{"compound": "Ag₂Au₃Al₂", "space_group": "C2/m", "method": "DFT (r2SCAN)", "ħω_p [eV]": 6.51, "RMS Fermi velocity [×10⁵ m/s]": 10.6, "interconnect figure of merit ρλ [×10⁻¹⁶ Ω m²]": 12.7, "minimum unscreened plasma frequency [eV]": 5.98, "ħω_p (max) [eV]": 6.80, "product of resistivity and electron mean free path along the most favourable axis [×10⁻¹⁶ Ω m²]": 11.8}
{"compound": "LaMn₃Ti₄O₁₂", "space_group": "Im-3", "method": "r²SCAN+U", "ħω_p [eV]": 1.63, "RMS Fermi velocity [×10⁵ m/s]": 2.77, "interconnect figure of merit ρλ [×10⁻¹⁶ Ω m²]": 52.2, "current spin polarization [%]": 100}
{"compound": "LaRu₂Ga₅", "space_group": "Immm", "method": "DFT (r2SCAN)", "ħω_p [eV]": 3.91, "RMS Fermi velocity [×10⁵ m/s]": 4.91, "interconnect figure of merit ρλ [×10⁻¹⁶ Ω m²]": 16.9, "minimum unscreened plasma frequency [eV]": 2.89, "ħω_p (max) [eV]": 4.98, "product of resistivity and electron mean free path along the most favourable axis [×10⁻¹⁶ Ω m²]": 11.0}
{"compound": "Sr₂CaGa", "space_group": "I-4", "method": "DFT (r2SCAN)", "ħω_p [eV]": 1.14, "RMS Fermi velocity [×10⁵ m/s]": 1.93, "interconnect figure of merit ρλ [×10⁻¹⁶ Ω m²]": 79.1, "minimum unscreened plasma frequency [eV]": 1.07, "ħω_p (max) [eV]": 1.27, "product of resistivity and electron mean free path along the most favourable axis [×10⁻¹⁶ Ω m²]": 64.3}